We ran r2SCAN+rVV10 with HSE06 band edges on v_{Te} in stannite Cu₂ZnSiTe₄ in No. 121 (at the allowed chemical potentials that minimize its formation energy) (remark: further charges may be stable) and found that its defect formation enthalpy with the Fermi energy at midgap is 2.51 eV.
We ran r2SCAN with HSE06 band edges on Si_{Ga} in monoclinic gallium(III) sulfide (4a (0.16, 0.4, 0.49), allowed μi giving the lowest defect ΔHf) (remark: further charges may be stable) and found that its defect formation enthalpy with the Fermi energy at midgap is 0.72 eV.